Calculated properties

LAK on r2SCAN geometries run on amorphous multicomponent oxide with In, Ga and Zn cations in a mole ratio of 2:3:1, Ga atom (bonded to 5 O at 1.86 to 1.95 Å), quenched sample no. 8, free of defects (remark: such values missed their lab check; a learned potential made the glass) finished: quadrupole coupling C_Q of ⁷¹Ga = 17.0 MHz
DD-RSH-CAM run on Ge4SeS3 [P-1], rhodium at the germanium position, chemically ordered alloy, 2i lattice site, coordination shell of 2 S and 1 Se with mean radius 2.48 Å (remark: a lower state may be missing) finished: emission width at 300 K (hole capture at charge -1) = 0.33 eV
r2SCAN with HSE06 band edges run on B3 AlP, barium at the aluminum position (remark: such peaks were too low in GaN; this method missed its lab check on levels) finished: emission peak if radiative (hole capture at charge -1) = 1.13 eV
HSE06 ΔSCF on r2SCAN+rVV10 geometries run on bare (10-10) face of GaN, O atom (bonded to C; one of 5 alike) of intact adsorbed Mo(CO)6, adsorbed at a surface density of 1.01 × 10¹⁴ per cm² (remark: not checked against measurements) finished: core-level O 1s binding-energy shift (relative to O bonded to C in gaseous hexacarbonylmolybdenum) = -1.26 eV
HSE06-D3(BJ)//r2SCAN+rVV10 run on a-SiO2 with a surface fluorine concentration of 4.1 at./nm², etch step (*O)3SiF + HF(g) + HF(g) → (*O)2SiF2 + *OH + HF(g) (HF breaking the Si-O back bond, with a second HF as the proton's relay), Si site with initial bond lengths Si-F 1.56 Å and Si-O 1.61, 1.62, 1.64 Å, breaking the 1.64 Å bond, 1.45 nm² cell (remark: one edge is a state of the slab's back; one patch of a glass that a learned potential made; one site of one small amorphous model; the surface is metastable, as it has a lower form) finished: lowest unoccupied level of the slab (after the step, with any gaseous product gone, relative to vacuum) = -2.23 eV
PBEsol on HSE06 geometries run on monoclinic ZrO2 [P21/c], Ca on Zr's site next to interstitial H, charge 0, spin 1/2, about C1 symmetry, nucleus: O with 3 Zr at 2.11 to 2.17 Å and 1 O at 2.30 Å, 2.3 Å from the atom with the most spin (remark: this charge is never the stable one) finished: isotropic ¹⁷O hyperfine coupling a = -35.3 MHz, axial ¹⁷O hyperfine coupling b (A∥ = a + 2b) = -50.4 MHz, quadrupole coupling eQVzz/h of ¹⁷O = -5.02 MHz, net spin on the atom (in its Voronoi cell) = 0.328 electrons
ωB97X-D3(BJ) run on gas-phase insertion Pt(MeCp)(CH3)3 + GeH2 → Pt(GeH2CH3)(MeCp)(CH3)2 finished: Pt-C distance (broken bond, in the product) = 3.56 Å, Pt-C Mayer bond order (broken bond, in the product) = 0.00, Pt-Ge distance (new bond in the product) = 2.37 Å, Pt-Ge Mayer bond order (new bond in the product) = 0.85, Ge-C distance (new bond in the product) = 1.96 Å, Ge-C Mayer bond order (new bond in the product) = 1.06
r2SCAN+rVV10 run on single Na atom adsorbed on 4H-SiC(0001) whose top-layer Si atoms each carry one H (remark: this method missed its lab check on barriers; may depend on the cell and k-mesh) finished: hopping diffusion barrier in the easiest direction = 0.039 eV
r2SCAN+rVV10 run on vacancy-compensated Gd-doped Hf0.75Zr0.25O2 (monoclinic, P21/c) with 12.5% Gd on cation sites and 3.12% vacancies on O sites, zero stress, one Hf21Zr7Gd4O62 special quasirandom structure (SQS) finished: monoclinic angle = 98.8 degrees, volume per cation site = 35.30 Å³
r2SCAN meta-GGA run on single interstitial Mo atom in a-Hf2Si2O5N2, charge state +3, averaged over the lowest-energy site in each cell (remark: this method missed its lab check; a learned potential made the glass) finished: distance from Mo to its nearest atom = 2.00 Å
r2SCAN+rVV10//rev-vdW-DF2 run on decomposition of chemisorbed or physisorbed Si2H6 to surface-bound SiH3SiH2 and H on Si/Ti-terminated Ti5Si3(0001) (remark: not checked against measurements; run without spin, with rev-vdW-DF2's change with spin added; the program warned about an electronic state) finished: reaction energy (each species adsorbed separately) = -1.51 eV
r2SCAN+rVV10 run on m-HfO2(001), aminated, with bridging NH2 and bridging OH densities of 3.8 and 3.8 per nm² respectively, band of the twist of NH2 bonded to two Hf (mixed with the wag of NH2 bonded to two Hf; 2 modes per cell) at the reacting site before the step N-H* + MoO2Cl2 → N-MoO2Cl* + HCl, supercell cross-section 1.1 nm² (remark: such values missed their lab check in r2SCAN+rVV10) finished: harmonic wavenumber of the band's lowest mode = 682 cm-1, harmonic wavenumber of the band's highest mode = 692 cm-1
LDA on r2SCAN+rVV10 geometries run on polar o-phase (Pca21) HfO2 (111) film with 6 layers of metal ions and vacuum on both sides, polar axis c, with 1 × (OH⁻ added on the positive face and H⁺ added on the negative face), doped with 1 Si for Hf per 45 Å² cell, dopants in the outermost cation layer at the polarization's positive face (remark: not checked against measurements) finished: solution energy (taking up α-cristobalite and giving off monoclinic HfO2) = 0.578 eV per Si
HSE06 hybrid DFT run on a-InGaZnO4 at a low density of 5.24 g/cm³, O vacancy holding one H (charge 0; as H on metal; the missing O was bonded to 2 Ga and 1 Zn; nearest metals Zn at 1.8 Å, Ga at 2.0 Å, Ga at 2.8 Å, Ga at 3.7 Å and Ga at 4.0 Å) (remark: not checked against measurements; a learned potential made the glass) finished: energy relative to the mean of the two neighbouring charge states (positive if this form is never stable) = 1.54 eV
LAK on r2SCAN geometries run on amorphous Ga-Zn-O with Ga:Zn = 2:1, O atom (bonded to 2 Ga; 3.03 Å from the defect) at an O vacancy holding two H (charge 0; as two H on metals; the missing O was bonded to 2 Ga and 1 Zn; nearest metals Ga at 2.0 Å, Zn at 2.0 Å, Ga at 2.3 Å, Ga at 3.2 Å and Ga at 3.2 Å) (remark: such values missed their lab check; a learned potential made the glass) finished: quadrupole coupling C_Q of ¹⁷O = -5.14 MHz
HSE06 on r2SCAN geometries run on amorphous In-Zn-O with In:Zn = 1:1, In atom (with a share of the trapped electrons; neighbours O at 2.07, 2.10 and 2.19 Å; nearest metal In at 2.92 Å; 1.41 Å from the defect) at an O vacancy (charge 0; the missing O was bonded to 4 In; nearest metals In at 1.4 Å, In at 2.0 Å, In at 2.4 Å, In at 2.5 Å and Zn at 3.3 Å) (remark: such values missed their lab check, which had only other elements; a learned potential made the glass) finished: quadrupole coupling C_Q of ¹¹⁵In = -220 MHz, field-gradient asymmetry η = 0.76
HSE06 on r2SCAN geometries run on amorphous In-Ga-Zn oxide (In:Ga:Zn = 1:2:1), O atom (bonded to 2 Ga and 2 Zn; 3.63 Å from the defect) at an O vacancy holding two H (charge 0; as two H on metals; the missing O was bonded to 2 In, 1 Ga and 1 Zn; nearest metals Zn at 2.1 Å, In at 2.2 Å, Ga at 2.3 Å, In at 2.4 Å and In at 3.3 Å) (remark: such values missed their lab check; a learned potential made the glass) finished: quadrupole coupling C_Q of ¹⁷O = 1.86 MHz
harmonic transition-state theory on RPBE//rev-vdW-DF2 run on RuCl2(CO)3* dissociation to RuCl2(CO)2* and CO* on the Al-terminated RuAl(100) surface at a precoverage of 13.0 H nm⁻², cell cross-section 1.07 nm^2 (remark: the barrier may be too high, as the path starts above the reactants' lowest state; the layer rearranges into a higher form than its reference, and a lower one may exist; any barrier to entering the layer is left out; may be too fast, as any rise to the separated fragments isn't counted) finished: log10 of the reaction probability per collision from the gas (300 °C, if the layer doesn't block it) = 0.0
LAK on r2SCAN geometries run on amorphous multicomponent oxide with In, Ga and Zn cations in a mole ratio of 2:1:2, O atom (bonded to 2 In and 1 Zn; 3.13 Å from the defect) at an O vacancy (charge 0; the missing O was bonded to 2 In and 2 Ga; nearest metals In at 1.9 Å, Ga at 2.1 Å, Ga at 2.2 Å, In at 2.4 Å and Zn at 2.9 Å) (remark: such values missed their lab check; a learned potential made the glass; it may ionize in a larger cell) finished: quadrupole coupling C_Q of ¹⁷O = -4.19 MHz
HSE06 (partly with r2SCAN force constants) + T-matrix run on sapphire (Al2O3), germanium at the aluminum position, charge state -1 (remark: not checked against measurements; the defect's scattering is probably a little low; a charged defect's resonance can depend on the cell's size) finished: lowest resonant phonon-scattering frequency (sharp or broad, from the scattering phase shifts) = 4.0 THz
ωB97M-V/C-PCM//B3LYP-D4 run on the aqueous cleavage of the Hf-O bond of Hf(OH)F2-OHf(OH)3 (a cluster model of HfO2) by HF with H3O⁺, 3 further explicit waters, etchant at 1 mol/L, its parts already together, a path on which the metal first binds the new group (remark: this method missed its lab check; the change with temperature is unreliable; the metal has fewer neighbors than in many solids, so may react far more easily than its film; the metal may hold too few waters; ωB97M-V's barriers on metals are below measured ones; forms with a further bridge, which can be much lower, were left out) finished: log10 of the Eyring rate per bond in s⁻¹ (80 °C, 1 mol/L of preassociated etchant) = 6.2
rev-vdW-DF2 run on pristine (111) facet of Rh, ordered monolayer of the thiol C11H24S (R-SH → RS* + ½ H2, R = undecyl), Γ = 5.36 molecules nm⁻², 1/cell (remark: not checked against measurements) finished: reaction energy per molecule (from the uncoated surface and the gas, negative if favourable) = -2.67 eV, reaction energy per area (from the uncoated surface and the gas, negative if favourable) = -14.3 eV/nm², work function of the uncoated surface = 5.46 eV
dielectric-dependent range-separated hybrid r2SCAN run on Al atom adsorbed on the surface of a freestanding 1T-SnS2 monolayer (remark: a shallow level, mostly set by the cell's size; depends on the cell's size; the adatom has sunk in, nearly as a split interstitial; the same atoms are lower as another defect; such values missed their lab check) finished: transition level above valence band (+1/0) = 2.65 eV, transition level below conduction band (+1/0) = 0.93 eV, transition level relative to the vacuum level (+1/0) = -5.38 eV
LAK on r2SCAN geometries run on amorphous multicomponent oxide with In, Ga and Zn cations in a mole ratio of 2:1:1, Zn atom (bonded to 4 O; 3.37 Å from the defect) at an O vacancy holding one H (charge +1; as H on metal; the missing O was bonded to 3 In and 1 Zn; nearest metals In at 2.0 Å, Zn at 2.0 Å, In at 2.3 Å, In at 2.4 Å and Ga at 3.2 Å) (remark: such values missed their lab check; a learned potential made the glass) finished: quadrupole coupling C_Q of ⁶⁷Zn = -29.4 MHz